Computed values

Cr_W–H_ad defect pair in a free-standing trigonal-prismatic (2H) WSe2 monolayer
functional: rev-vdW-DF2
most stable charge state for EF at midgap: 0.00 e

Cl-site Bi in free-standing BiOCl single layer
functional: HSE06 hybrid DFT
remark: a further charge may be stable
most stable charge state for EF at midgap: 2 e
largest stable q (signed): 2 e
smallest stable q (signed): -2 e

an adatom of Pt on free-standing monolayer arsenene (buckled honeycomb)
functional: dielectric-dependent range-separated hybrid r2SCAN
remark: a charge is only barely stable
most stable charge state for EF at midgap: 0.00 e
largest stable q (signed): 1 e
smallest stable q (signed): -2 e

Co_W-V_S defect pair in a free-standing 2H-WS2 monolayer
functional: rev-vdW-DF2
most stable charge state for EF at midgap: 0.00 e

S at the P site of monolayer black phosphorus (free-standing)
functional: HSE06 hybrid DFT
remark: a charge is only barely stable
most stable charge state for EF at midgap: 0.00 e
largest stable q (signed): 1 e
smallest stable q (signed): -1 e

S-site N in free-standing GaS single layer
functional: HSE06 hybrid DFT
most stable charge state for EF at midgap: -1 e
largest stable q (signed): 1 e
smallest stable q (signed): -1 e

S on Se's site in free-standing monolayer 2H-MoSe2
functional: rev-vdW-DF2
most stable charge state for EF at midgap: 0.00 e

free-standing 2H-MoTe2 monolayer with an adsorbed Cl atom
functional: rev-vdW-DF2
most stable charge state for EF at midgap: -1 e